Computed values

| Formula | System | Theory | Remark | Result |
|---|---|---|---|---|
| neutral S atom interacting with a neutral Te atom in vacuum | b = 0 trajectory on the lowest electronic state found, as a function of relative translational energy | scalar-relativistic Hartree-Fock | not checked against measurements | distance of closest approach (at 1000 eV) 0.582 Å |
| neutral Ca atom interacting with a neutral Sr atom in vacuum | b = 0 trajectory on the lowest electronic state found, as a function of relative translational energy | scalar-relativistic Hartree-Fock | not checked against measurements | distance of closest approach (at 1000 eV) 0.557 Å; distance of closest approach (at 3000 eV) 0.3822 Å |
| neutral Mo atom interacting with a neutral Cs atom in vacuum | b = 0 trajectory on the lowest electronic state found, as a function of relative translational energy | scalar-relativistic Hartree-Fock | not checked against measurements | distance of closest approach (at 1000 eV) 0.717 Å; distance of closest approach (at 3000 eV) 0.514 Å |
| neutral Si atom interacting with a neutral Hg atom in vacuum | b = 0 trajectory on the lowest electronic state found, as a function of relative translational energy | scalar-relativistic r2SCAN | not checked against measurements | distance of closest approach (at 1 eV) 1.948 Å; distance of closest approach (at 3 eV) 1.808 Å; distance of closest approach (at 10 eV) 1.583 Å; distance of closest approach (at 30 eV) 1.337 Å; distance of closest approach (at 100 eV) 1.063 Å; distance of closest approach (at 300 eV) 0.827 Å |